DFT results

r²SCAN+rVV10 predicts that P42/mnm IrO2(110) on Pnnm PtO2(110) has a smallest cross-interface atomic separation of 1.97 angstrom and an interface dipole Δ of -0.960 eV.
r²SCAN+rVV10 gives a film of tetragonal TiAl<sub>3</sub>(001) on tetragonal SnO(001) a smallest cross-interface atomic separation of 2.73 angstrom and an interface dipole Δ of 0.270 eV.